4H-silicon carbide (space group P6$_{3}$mc, hexagonal), complex formed by a F atom occupying a C lattice site and a vanadium atom occupying a Si lattice site, 4H polytype, charge -1, spin 3/2, on the hexagonal site of Si and the quasi-cubic site of C, about Cs symmetry, nucleus: C with 3 Si at 1.84 Å and 1 V at 2.04 Å, 2.04 Å from the atom with the most spin; PBEsol on HSE06 geometries; isotropic ¹³C hyperfine coupling a: -8.67 MHz; axial ¹³C hyperfine coupling b (A∥ = a + 2b): -0.55 MHz; net spin on the atom (in its Voronoi cell): 0.006 electrons
C (space group Fd-3m), Nb on C's site, charge -1, spin 1, about Td symmetry, nucleus: C with 4 C at 1.54 Å, 4.36 Å from the atom with the most spin, mean of 12 alike; hybrid DFT (HSE06); isotropic ¹³C hyperfine coupling a: 1.54 MHz; axial ¹³C hyperfine coupling b (A∥ = a + 2b): 0.25 MHz; net spin on the atom (in its Voronoi cell): 0.002 electrons; net p spin on the atom (in its PAW sphere): 0.001 electrons